Q: What does r²SCAN+rVV10 give for a short-circuited metal-ferroelectric-metal stack of orthorhombic Pca2_1 Hf0.5Zr0.5O2(001) with VO2-terminated SrVO3(001) on both sides (8 cation planes thick, ordered alloy, cubic perovskite SrVO3 strained to fit the film, abrupt single-domain model, polarization counted from cubic fluorite, at the interface that the polarization points toward) (remark: not checked against measurements; the electrode is strained by up to 6.8%; an electrode reconstructed)?
A: The interfacial Zr–O contact density (Zr in the film, O in the electrode) is 11.4 per nm², the minimum Zr(film)–O(electrode) interatomic distance d_min is 2.29 Å, the average Zr(film)–O(electrode) contact distance is 2.41 Å, the interfacial Zr–V contact density (Zr in the film, V in the electrode) is 15.1 per nm², the shortest distance from a film zirconium atom to an electrode vanadium atom is 2.99 Å and the average Zr(film)–V(electrode) contact distance is 3.30 Å.